When Ca3SbBrCl2 in P4/mmm is calculated with r²SCAN+D4, the atomic volume is 31 Å^3/atom.
We ran r²SCAN on Mn2NiPt9 in P-3m1 and found that its atomic volume is 15 Å^3/atom.
We ran HSE on AuPt2 in C2/m and found that its atomic volume is 16 Å^3/atom.
We ran HSE on ScMnCo4 in F-43m and found that its atomic volume is 14 Å^3/atom.
We ran HSE12s on Pd3Zn in I4/mmm and found that its atomic volume is 15 Å^3/atom.
We ran r²SCAN+SOC on PdZn3 in I4/mmm and found that its atomic volume is 14 Å^3/atom.
We ran HSE on LaGa6Pd in P4/mmm and found that its atomic volume is 19 Å^3/atom.
When Al3BAs3Sb in P3m1 is calculated with HSE, the atomic volume is 22 Å^3/atom.